| formula | symmetry | system | theory | remark | result |
|---|---|---|---|---|---|
| LiCrBr4 | P2/m | - | PBEsol+DMFT | - | calculated VBM–CBM gap 1.51 eV |
| YRh2Sn | I4/mmm | (100) surface, 8.9 Å film | TM | doubtful: it includes the strain energy of another functional's geometry | surface energy γ 1.53 J/m2 |
| RuCoGaSi | F-43m | neutral Ru on the Co site (RuCo), 32-atom host supercell | r2SCAN | - | near-Fermi-level density of states (DOS, window half-width ≈ 0.4 eV) 0.353 states/eV per atom |
| CdInSbSe | - | (11-20) film, film thickness ~9 Å, plane indexed on the ordered lattice, As replacing the outermost Sb atoms | PBEsol | - | ionization potential 5.24 eV |
| AuCu<sub>2</sub>Zn | I-4m2 | (100) surface plane, d<sub>slab</sub> = 3.8 Å | optB88-vdW | - | near-Fermi-level density of states (DOS, window half-width ≈ 0.2 eV) 0.348 states/eV per atom |
| YPtAg | Cmcm | - | r2SCAN+SOC | - | E<sub>f</sub> -0.87 eV atom⁻¹ |
| Y<sub>3</sub>PdIn<sub>2</sub>Al<sub>3</sub> | P-62m | (10-10) surface plane, d<sub>slab</sub> = 6.2 Å | HSE06 | - | calculated VBM–CBM gap 0.00 eV |
| CrIr<sub>8</sub> | I4/mmm | - | r2SCAN | - | unit-cell parameter a 8.104 Å; c lattice constant 3.810 Å |
| Ca<sub>5</sub>Zn<sub>4</sub>Ge | - | (110) film, approximately 10 Å thick, indexed in the unit cell of the ordered structure | PBEsol | - | calculated VBM–CBM gap 0.00 eV |
| W<sub>3</sub>MoSSe<sub>7</sub> | Pm | neutral missing Se atom (VSe) (site 4 of 7), 24-atom host supercell | HSE06 | - | calculated widest DOS gap near the Fermi level E<sub>F</sub> 0.731 eV; calculated electronic gap between occupied and empty levels 0.731 eV |
| Ti<sub>3</sub>In | P4/mmm | - | LDA | - | calculated VBM–CBM gap 0.00 eV |
| TaB<sub>2</sub> (tantalum diboride) | P-3m1 | - | LDA | - | near-Fermi-level density of states (DOS, window half-width ≈ 0.4 eV) 0.332 states/eV per atom |
| CaCuZnAl | R3m | neutral Zn vacancy, 32-atom cell | r2SCAN | - | average outward breathing displacement of the defect's nearest neighbours -0.014 Å; max. displacement of host atoms 0.175 Å |
| 1T-TiTe2 | P-3m1 | Sb substituting for Ti, 1 in 9 | r2SCAN+D3(BJ) | - | ΔE<sub>sub</sub> 2.78 eV |
| LaAuS<sub>2</sub> | C2/m | Sr dopant on a La site (SrLa), sublattice concentration 1/9 | HSE06 | - | calculated widest DOS gap near the Fermi level E<sub>F</sub> 2.499 eV; calculated electronic gap between occupied and empty levels 0.000 eV |
| Cd4SSe2Te | I-42m | - | HSE06 | - | calculated smallest direct gap 1.509 eV |
| Fe<sub>2</sub>Ir<sub>2</sub>Mn<sub>2</sub>AlGa | P-4m2 | - | PBEsol+DMFT | - | calculated VBM–CBM gap 0.00 eV |
| CsTlCu<sub>2</sub>Cl<sub>4</sub> | I222 | (100) surface plane, d<sub>slab</sub> = 7.4 Å | r2SCAN+D3(BJ)-ATM | - | ionization potential 5.57 eV |
| Ta<sub>3</sub>W | P4/mmm | Ti dopant on a W site (TiW), sublattice concentration 1/8 | r2SCAN | - | near-Fermi-level density of states (DOS, window half-width ≈ 0.4 eV) 1.081 states/eV per atom |
| Fe4Co3Ni | R-3m | neutral Fe-on-Co antisite (site 2 of 2), 32-atom cell | r2SCAN | - | near-Fermi-level density of states (DOS, window half-width ≈ 0.4 eV) 0.691 states/eV per atom; spin polarization near the Fermi level -61.71 %; net spin magnetic moment per cell 74.19 μ_B; maximum spin magnetic moment on a single atom 3.110 μ_B |
| V<sub>3</sub>Ru<sub>3</sub>Ga<sub>2</sub> | R3m | (11-20) surface plane, d<sub>slab</sub> = 8.4 Å | PBEsol | - | surface energy γ 2.45 J/m2 |
| TaAu<sub>5</sub> | P-62m | - | PET-OMAD-S (machine-learned potential) | - | cell volume per atom 16.8 A^3/atom |
| Li2TlAsS4 | I-42m | - | r2SCAN | - | E<sub>f</sub> -0.78 eV atom⁻¹ |
| Ag<sub>2</sub>In<sub>2</sub>TeSe<sub>3</sub> | C2 | - | PET-MAD-S 1.6+D3(BJ) (machine-learned potential) | - | E<sub>f</sub> -0.46 eV atom⁻¹ |